Calculated properties

CsGaTeS (Cc)
functional: PET-OMat-S+D3(BJ) (machine-learned potential)
remark: doubtful: the cell and its end members may not have kept one structure
ΔE_mix vs. C2/c CsGaS2 and C2/c CsGaTe2: 10.32 meV atom⁻¹